First-principles data

Formula, Symmetry, System, Functional, Remark, Result
intralayer Ga interstitial in free-standing monolayer GaTe, -, -, rev-vdW-DF2, the same atoms are lower as another defect; not checked against measurements, formation energy when neutral (from solid Ga) 1.70 eV; formation energy when neutral (Ga-rich) 1.70 eV; formation energy when neutral (Te-rich) 2.28 eV
gas-phase Ti–Br bond cleavage in TiBr⁻ yielding Ti⁻ + Br, -, -, ωB97M-V//ωB97X-D3(BJ), "not checked against measurements; includes a large, rough spin-orbit shift", dissociation energy at 0 K 4.78 eV
removal of one chlorine atom from an isolated GaCl₂(OSiH₃) molecule to leave GaCl(OSiH₃), -, -, CCSD(T)//ωB97X-D3(BJ), not checked against measurements, bond dissociation energy at 0 K 4.22 eV
reaction Rh(acac)(CO)2* + O* → Rh(CH3C(O)CHC(CH2)O)(CO)2* + OH* on Rh(111) precovered with 7.6 O per nm², -, "1.57 nm² cell, acac: acetylacetonate", r2SCAN+rVV10//rev-vdW-DF2, "the same calculation in rev-vdW-DF2 missed its lab check on clean surfaces' barriers; the layer rearranges into a higher form than its reference, and a lower one may exist; the search may have missed a lower arrangement of the layer; the slab's lower magnetic state isn't used", activation barrier from the separately adsorbed reactants 0.90 eV
amorphous In-Ga-Zn oxide (In:Ga:Zn = 1:3:6), -, "Zn atom (neighbours O at 1.85, 1.90 and 1.99 Å; nearest metal Zn at 2.95 Å; 2.43 Å from the defect) at an O vacancy (charge +1; the missing O was bonded to 1 In, 1 Ga and 1 Zn; nearest metals In at 2.1 Å, Ga at 2.2 Å, Zn at 2.4 Å, Zn at 3.2 Å and Ga at 3.2 Å)", LAK on r2SCAN geometries, a learned potential made the glass; it may ionize in a larger cell; this form is never the stable one in HSE06, net s spin on the atom (in its PAW sphere) 0.002 electrons; net p spin on the atom (in its PAW sphere) 0.005 electrons; net d spin on the atom (in its PAW sphere) 0.008 electrons
an extra Li atom in hydrogenated amorphous silicon carbide (SiC:H) with 42% H, -, Fermi level at mid-gap, PBEsol on r2SCAN geometries, not checked against measurements; the glass is a bond-switching model, most stable charge state 1 e
the gas-phase reaction TeClBr → TeCl + Br, -, -, a collision-limit estimate on CCSD(T)//PBE0-D3(BJ), not checked against measurements; spin-orbit coupling is treated only roughly, log10 of an upper bound on the high-pressure rate constant in s⁻¹ (200 °C) -6.5; log10 of an upper bound on the high-pressure rate constant in s⁻¹ (300 °C) -2.7; log10 of an upper bound on the high-pressure rate constant in s⁻¹ (400 °C) -0.1
O vacancy near the SiO₂/4H-SiC(112̄0) interface, -, "4.4 Å into the amorphous SiO2 from interface 1, at a site bonded to 2 Si, Fermi level at the VBM of 4H-SiC, against O2 molecules", HISS, one site in one model; not checked against measurements, formation energy (charge 0) 4.93 eV
the reaction CHOH* → CH* + OH* on Si-terminated tetragonal WSi2(112), -, -, RPBE//rev-vdW-DF2, the surface itself rearranges, activation barrier from the adsorbed reactant 0.66 eV
polar Pca2₁ phase of HfO₂ with 6.25 cat.% Ce, -, "in-plane lattice fixed to the polar phase's (001) plane at -3% biaxial strain, most stable orientation of this phase, one Hf₃₀Ce₂O₆₄ special quasirandom structure", HSE06 on r2SCAN+rVV10 geometries, not checked against measurements, energy relative to the polar Pca21 film -72.9 meV per formula unit
"W(NtBu)2(NMe2)2 adsorbed on Si(100)-(2×1), with one H on each dimer atom", -, "coverage 0.42 per nm², intact", rev-vdW-DF2//r2SCAN+rVV10, not checked against measurements, adsorption energy (negative if bound) -0.63 eV
vacant O site near the boundary between non-crystalline SiO₂ and non-crystalline InGaZnO₄ (model 2), -, "layer: amorphous InGaZnO₄, distance from interface 2: 3.4 Å, bonded atoms: 1 Ga + 1 In + 1 Zn", HISS, one site in one model; includes a wider rearrangement of the stack; a lower structure may be missing; the same calculation in HSE06 missed its lab check, effective correlation energy U (charge +1) -0.35 eV
gaseous TeI2, -, name: tellurium diiodide, ωB97M-V//ωB97X-D3(BJ), not checked against measurements, vertical ionization energy 8.23 eV; adiabatic ionization energy 8.25 eV; adiabatic electron affinity 2.64 eV
(0001) surface of β-Si₃N₄ bearing 6.0 NH₂ and 6.0 NH per square nanometer, -, "band of the antisymmetric N-H stretch of weakly hydrogen-bonded NH2 bonded to Hf and Si (one mode per cell) at the reacting site after the step N-HfCl3* + NH3 → N-HfCl2(NH2)* + HCl (earlier: HfCl4 binds at N-H and loses Cl as HCl), 1.5 nm² per periodic cell", PBEsol, the product may have lower forms, mean length of the stretching bonds 1.023 Å
zinc blende AlN doped with 4.17% Lu on the cation sites, -, "fully relaxed, single Al₄₆Lu₂N₄₈ SQS", PBEsol, not checked against measurements, energy relative to the wurtzite phase 50.1 meV per formula unit
HfCp2Cl2 adsorbed on bare W(110), -, "non-dissociative adsorption, θ = 0.88 nm⁻²", r2SCAN+rVV10, "at best metastable, as a reacted form is lower in r2SCAN+rVV10", deformation energy of the surface 0.13 eV; deformation energy of the adsorbate 1.36 eV; interaction energy of the deformed adsorbate and surface -3.77 eV; nonlocal dispersion term of the adsorption energy -1.12 eV
hafnon (hafnium silicate), -, hydrogen in an interstitial position, HSE06, a lower state may be missing, highest stable charge 1 e; lowest stable charge -1 e
gas-phase dissociation Si(OMe)(OEt)⁺ → Si(OMe) + OEt⁺ (rearranged), -, -, ωB97M-V//ωB97X-D3(BJ), not checked against measurements, dissociation energy at 0 K 2.57 eV
wurtzite AlN, P63mc, "P on Al's site, charge -1, spin 1/2, about Cs symmetry, nucleus: N with 4 Al at 1.88 to 1.91 Å, 3.29 Å from the atom with the most spin, mean of 2 alike", HSE06, this charge is never the stable one, principal ¹⁴N hyperfine value (smallest in size) 3.38 MHz; principal ¹⁴N hyperfine value (middle in size) 3.39 MHz; principal ¹⁴N hyperfine value (largest in size) 5.38 MHz; core-polarization part of the isotropic ¹⁴N hyperfine coupling -0.47 MHz
(101) face of alpha-cristobalite SiO₂ carrying 4.9 hydroxyls per square nanometre as single silanols, -, "O atom (in C8H21HfN2O2; bonded to C and Hf) of the adsorbed product of the step O-Hf(NEtMe)3* + glycol → O-Hf(NEtMe)2(OCH2CH2OH)* + HNEtMe (earlier: Hf(NEtMe)4 binds at O-H and loses NEtMe as HNEtMe), surface coverage 0.61 nm⁻²", PBEsol ΔSCF on r2SCAN+rVV10 geometries, "its lab check passed, but had no case like this; the product may have lower forms", "core-level O 1s binding energy (from the vacuum level of the adsorbate-free surface, calibrated to one measured line) 537.07 eV; core-level O 1s binding-energy shift (relative to the substrate's own line) -0.88 eV"
Co, Fm-3m, "free-standing 0.49 nm thick (110) film, 4 atomic layers", PBEsol, -, density of states at the Fermi level 1.05 states/(eV atom)
"o-HfO₂ (Pca2₁, polar)", -, "(011) growth plane, +2% biaxial strain", r2SCAN+rVV10, -, mean Bader charge of Hf 2.73 e; mean Bader charge of O -1.37 e
"initially bare CoSi2(111), ending in a Si-Co-Si trilayer, after adsorbing 24.6 H per nm²", -, 1.10 nm² slab cell, r2SCAN+rVV10, "a rebuilt layer, which a real surface needn't reach", mean Bader charge (added H bonded to 1 Co and 1 Si) -0.44 e; mean H-Si bond length (added H bonded to 1 Co and 1 Si) 1.690 Å; mean H-Co bond length (added H bonded to 1 Co and 1 Si) 1.536 Å
CH₃CC* dissociation to CH₂CC* + H* on Si-terminated IrSi(011) (cell axes ordered b < a < c), -, -, rev-vdW-DF2, not checked against measurements, reaction energy (each species adsorbed separately) 0.60 eV